{"formula": "RuAl", "sg": "Pm-3m", "case": "dissolved Ta, rich limits set by the pure elements or spontaneous vacancies, ignoring other compounds", "xc": "PBEsol on r2SCAN geometries", "remark": "the same calculation in r2SCAN missed its lab check; this route is in doubt", "activation energy for Ru-vacancy-mediated diffusion at equilibrium under Ru-rich conditions, referenced to the most stable site [eV]": 6.29, "Q (V_Al mechanism, equilibrium, Ru-rich, from the most stable site) [eV]": 6.64, "Q (V_Ru mechanism, equilibrium, Al-rich, from the most stable site) [eV]": 2.65, "activation energy for Al-vacancy-mediated diffusion at equilibrium under Al-rich conditions, referenced to the most stable site [eV]": 8.01}